{"compound": "amorphous In-Ga oxide (In:Ga = 2:1)", "system": "O atom (bonded to 3 In and 1 Ga; 2.72 Å from the defect) at interstitial H (charge -1; as H on metal; nearest metals In at 1.9 Å, In at 2.0 Å, In at 2.4 Å, Ga at 2.7 Å and Ga at 3.2 Å)", "method": "r2SCAN", "remark": "such values missed their lab check; a learned potential made the glass; usually not the lowest form at this charge", "¹⁷O quadrupolar coupling constant C_Q [MHz]": -3.49, "asymmetry parameter η of the electric field gradient tensor": 0.59}
{"compound": "adsorbate-free Rh (111) facet", "system": "N atom (bonded to H and 2 Si) of intact adsorbed SiMe3(NHSiMe3), coverage 1.01 per nm²", "method": "r²SCAN on r²SCAN+rVV10 geometries", "remark": "at best metastable, as a reacted form is lower", "Bader effective charge of nitrogen in the ground state [e]": -1.97, "Bader atomic charge q(N) in the core-hole final state, hole charge counted [e]": -1.59, "Bader electrons gained by the adsorbate upon core-hole creation (overestimates the charge transfer)": 0.36}
{"compound": "antiparallel bilayer of SnS2 on H-MoTe2 in AbA CbA stacking", "system": "sites lettered from the bottom, anions in capitals, strained to a common lattice", "method": "r²SCAN+rVV10", "remark": "not checked against measurements", "VBM at K relative to the vacuum level above [eV]": -5.249, "proportion of the valence-band-edge state localised in layer 1 from the bottom [%]": 100, "proportion of the valence-band-edge state localised in layer 2 from the bottom [%]": 0.00, "E_CBM(M) − E_vac (top side) [eV]": -5.030, "layer-resolved CBM weight (layer 1, numbered bottom to top) [%]": 8, "layer-resolved CBM weight (layer 2, numbered bottom to top) [%]": 92}
{"compound": "Ir(111)-(2×2) with 0.25 ML of O in fcc sites", "system": "C atom (bonded to O and Co; one of 6 alike) of intact adsorbed dicobalt hexacarbonyl tert-butylacetylene, coverage 0.98 per nm²", "method": "RPBE ΔSCF on r²SCAN+rVV10 geometries", "remark": "its lab check passed, but had no case like this; at best metastable, as a reacted form is lower", "BE(C 1s) relative to the Fermi edge with single-line experimental calibration [eV]": 286.31}